Formula  System  Theory  Remark  Result
amorphous Ga-Zn oxide (Ga:Zn = 1:1)  Ga atom (bonded to 4 O; 3.36 Å from the defect) at an O vacancy holding one H (charge +1; as H on metal; the missing O was bonded to 2 Ga and 1 Zn; nearest metals Ga at 1.8 Å, Zn at 2.1 Å, Ga at 2.8 Å, Zn at 2.9 Å and Ga at 3.2 Å)  DFT (r2SCAN)  not checked against measurements; a learned potential made the glass; without the cell's charged background, about 0.2 eV higher per unit of positive charge; with the core hole its sign may differ  initial-state contribution to the Ga 1s binding energy shift from the average over Ga atoms in the defect-free film 0.22 eV; Ga 1s binding energy shift in the initial-state approximation, relative to the same atom without the defect -0.01 eV
AsGa  substitutional molybdenum on the gallium site, net spin 1 μB at charge 0 and 0 μB at charge -1  HISS  the spin is unsure; such values missed their lab check  relaxation energy in charge state 0, from the equilibrium geometry of charge state -1 0.07 eV; Huang–Rhys S of the final charge state 0 after a vertical transition at the geometry of charge state -1 3.1; effective phonon energy ħΩ in charge state 0, along the 0/-1 configuration coordinate 21 meV; relaxation energy in charge state -1, from the equilibrium geometry of charge state 0 0.07 eV; Huang–Rhys S of the final charge state -1 after a vertical transition at the geometry of charge state 0 3.1; effective phonon energy ħΩ in charge state -1, along the 0/-1 configuration coordinate 21 meV